DFT results

PBE0-D3(BJ) on r2SCAN+rVV10 geometries run on amorphous-phase MgSiO₃, reaction Mg-O + NH3 → Mg-NH2 + H-O of one molecule with one Mg-O bond, for one 1.91 Å bond chosen for a low-energy transition state, attacked Mg bonded to 5 O, leaving O bonded to 1 Si and 2 Mg at 88° and 170° to that bond (remark: barely checked against measurements; a learned potential made the glass; other bonds change too; probably about 0.2 eV too low, to judge by coupled cluster on molecules; the search is unsure in glasses with a metal; the attacked bond doesn't fully break) finished: energy of the activated complex relative to the free gas and the bare glass = -0.02 eV
rev-vdW-DF2//r2SCAN+rVV10 run on (101̄0) face of beta-Si₃N₄ carrying 4.5 NH₂ and 4.5 NH groups per square nanometer, etch step (*N)3SiF + HCl(g) → (*N)2SiClF + *NH (HCl breaking the Si-N back bond), A_cell = 1.32 nm² (remark: r2SCAN+rVV10 missed its lab check on barriers; a higher saddle may lie on the way) finished: E_TS (relative to separated reactants) = 0.78 eV, backward barrier = 0.31 eV
PBE0-D3(BJ) on r2SCAN+rVV10 geometries run on amorphous SiO2 with one OH group to six Si (modelled as Si36O75H6), reaction Si-OH + HBr → Si-Br + H2O of one molecule with one Si-OH bond, at one 1.61 Å bond picked as typical, with the attacked Si bonded to 4 O, and the leaving O to 1 H and 1 Si at an angle of 121° to the bond (remark: barely checked against measurements; the glass is a bond-switching model; probably about 0.2 eV too low, to judge by coupled cluster on molecules; the highest of 2 saddles; includes a lasting rearrangement of the glass; a higher saddle may lie on the way) finished: energy of the activated complex relative to the free gas and the bare glass = 0.95 eV
rev-vdW-DF2 on r2SCAN+rVV10 geometries run on amorphous Hf2Si2O5N2, reaction Si-N + H2 → Si-H + H-N of one molecule with one Si-N bond, at one 1.74 Å bond picked as typical, with the attacked Si bonded to 1 O and 3 N, and the leaving N to 2 Si and 1 Hf at angles of 91° and 138° to the bond (remark: barely checked against measurements; a learned potential made the glass; other bonds change too; probably about 0.2 eV too low, to judge by coupled cluster on molecules; the search is unsure in glasses with a metal; the attacked bond doesn't fully break) finished: energy of the activated complex relative to the free gas and the bare glass = 2.62 eV, transition-state energy above the molecule's lowest state beside the bond = 2.78 eV
rev-vdW-DF2 on r2SCAN+rVV10 geometries run on amorphous-phase WO₃, reaction W-O + HCl → W-Cl + H-O of one molecule with one W-O bond, minimum over the sampled bonds of this type (remark: barely checked against measurements; a learned potential made the glass; its cells are open ones, with large voids; probably about 0.2 eV too low, to judge by coupled cluster on molecules; the search is unsure in glasses with a metal; the molecule may have easier ways to react; the attacked bond doesn't fully break) finished: energy of the activated complex relative to the free gas and the bare glass = -0.11 eV
rev-vdW-DF2 on r2SCAN+rVV10 geometries run on amorphous GeSe2, reaction Se-Se + H2S → Se-SH + H-Se of one molecule with one Se-Se bond, mean over 3 typical bonds (remark: barely checked against measurements; a learned potential made the glass; probably about 0.2 eV too low, to judge by coupled cluster on molecules; many such bonds gave no path; a higher saddle may lie on the way; at some sites a higher saddle may lie on the way) finished: energy of the activated complex relative to the free gas and the bare glass = 1.07 eV, transition-state energy above the molecule's lowest state beside the bond = 1.39 eV
r2SCAN+rVV10 run on dried amorphous SiO2, with strained, exposed Si and 1.4 free OH per nm², reaction O-H* + WF6 → O-WF5* + HF (first ligand exchange), A_cell = 1.45 nm² (remark: this method missed its lab check on barriers; one patch of a glass that a learned potential made) finished: energy of the transition state with respect to the infinitely separated reactants = 0.24 eV, ΔE‡_rev (adsorbed products → TS) = 1.02 eV
rev-vdW-DF2 on r2SCAN+rVV10 geometries run on amorphous Ta3N5, reaction Ta-N + H2 → Ta-H + H-N of one molecule with one Ta-N bond, lowest found in a search over such bonds (remark: barely checked against measurements; a learned potential made the glass; probably about 0.2 eV too low, to judge by coupled cluster on molecules; the search is unsure in glasses with a metal; the attacked bond doesn't fully break) finished: energy of the activated complex relative to the free gas and the bare glass = 0.78 eV
HSE06-D3(BJ)//r2SCAN+rVV10 with a ωB97M-V cluster correction run on Si(100)(2×1) with two H atoms per dimer (one on each Si), etch step (*Si)2(*SiH)SiH + Br(g) → (*Si)2(*SiH)Si• + HBr(g) (Br• taking H), A_cell = 1.18 nm² (remark: r2SCAN+rVV10 missed its lab check on barriers; a barrierless path may exist; a lower path may exist; semilocal DFT tends to lower or remove radicals' barriers; the saddle may be that of another motion; without the halogen atom's spin-orbit coupling) finished: E_TS (relative to separated reactants) = -0.43 eV
r2SCAN+rVV10 run on Si₀.₅Ge₀.₅(100)-(2×1), with one Cl on each dimer atom, etch step (*Ge)2(*GeCl)SiCl + Cl(g) → (*Ge)(*GeCl)SiCl2 + *Ge• (Cl• breaking the Si-Ge back bond, from the Si side), one Si at the site coordinated before the step to Cl at 2.04 Å and Ge at 2.38, 2.39 and 2.46 Å, 1.22 nm² simulation cell (remark: this method missed its lab check on barriers; one random arrangement of the alloy; semilocal DFT tends to lower or remove radicals' barriers; the saddle may be that of another motion; without the halogen atom's spin-orbit coupling) finished: E_TS relative to the separated reactants = -0.29 eV
r2SCAN on r2SCAN+rVV10 geometries run on amorphous-phase GeS₂, reaction Ge-S + NH3 → Ge-NH2 + H-S of one molecule with one Ge-S bond, scission of a representative 2.23 Å bond, with 4 S around the attacked germanium and 2 Ge subtending 109° at the leaving sulfur (remark: barely checked against measurements; a learned potential made the glass; probably about 0.2 eV too low, to judge by coupled cluster on molecules; a higher saddle may lie on the way) finished: energy of the activated complex relative to the free gas and the bare glass = 1.17 eV, transition-state energy above the molecule's lowest state beside the bond = 0.85 eV
rev-vdW-DF2 on r2SCAN+rVV10 geometries run on hydrogenated amorphous silicon carbon nitride (SiCN:H) with 21 at.% H (model composition Si₄₆N₃₂C₂₆H₂₈), reaction Si-C + H2 → Si-H + H-C of one molecule with one Si-C bond, scissile bond of 2.09 Å chosen to give a low-energy transition structure, attacked Si center bearing 2 N and 2 C, departing C bearing 1 H and 3 Si, angled 101°, 111° and 129° from that bond (remark: barely checked against measurements; the glass is a bond-switching model; other bonds change too; this glass's gap and easiest reactions may be those of defects; probably about 0.2 eV too low, to judge by coupled cluster on molecules) finished: energy of the activated complex relative to the free gas and the bare glass = 1.68 eV, transition-state energy above the molecule's lowest state beside the bond = 0.89 eV